DFT results

Crystal, Symmetry, Case, Theory, Remark, Result
triclinic Sn2Si5, P1, -, HSE06, -, DOS within ~0.4 eV of E_F 0.043 states/eV per atom
hexagonal Ca5As3, P63/mcm, "substitutional Si impurity at the As site (Si_As), Si doping level: 8.33%", r²SCAN, -, DOS within ~0.4 eV of E_F 0.229 states/eV per atom
Cu3Au-type PdCu3, -, "substitutional Ta impurity at the Pd site (Ta_Pd), 1-in-8 replacement", SCAN+rVV10, -, DOS within ~0.4 eV of E_F 0.398 states/eV per atom
ZrTiV2Si8, P1, -, PBEsol, -, DOS within ~0.4 eV of E_F 0.495 states/eV per atom
V7Pt, Im-3m, "Fe substituting for Pt, 1 in 4", HSE06, "doubtful: the average over energy may be far from the value at the Fermi level itself, and can even change the other way", DOS within ~0.4 eV of E_F 0.790 states/eV per atom
tetragonal Nb5W4, I4/mmm, -, PBEsol, -, DOS within ~0.4 eV of E_F 0.749 states/eV per atom
Pd2Ni2GeSi, P4mm, "Fe substituting for Ni, 1 in 8", PBEsol, -, DOS within ~0.4 eV of E_F 0.341 states/eV per atom
tetragonal RhNiAl2, P4/mmm, "substitutional Pt impurity at the Rh site (Pt_Rh) (next to 8 Al and 6 Ni), Pt doping level: 8.33%", HSE06, doubtful: it relaxed to a cell whose proportions differ from the given one's by over 8%, DOS within ~0.4 eV of E_F 0.284 states/eV per atom
rock-salt hafnium carbide, Fm-3m, "substitutional Gd impurity at the Hf site (Gd_Hf), 1-in-16 replacement", PBEsol+U, -, DOS within ~0.4 eV of E_F 0.162 states/eV per atom; spin polarisation of the electronic states near the Fermi level -0.97 %; net magnetic moment of the simulation cell (spin only) 6.996 Bohr magnetons; largest atomic spin magnetic moment 6.855 Bohr magnetons
tetragonal CaAgAl6, P4/mmm, "neutral missing Ca atom (V_Ca), cell size N_atoms = 32", r²SCAN, -, DOS within ~0.4 eV of E_F 0.262 states/eV per atom
tetragonal MgZnGa6, P4/mmm, "neutral interstitial H (H_i), cell size N_atoms = 32", HSE06, -, DOS within ~0.4 eV of E_F 0.306 states/eV per atom
rhombohedral Ti6HfCN6, R3m, "substitutional O impurity at the N site (O_N) (site 6 of 6), O doping level: 16.7%", PBEsol, -, DOS within ~0.4 eV of E_F 0.416 states/eV per atom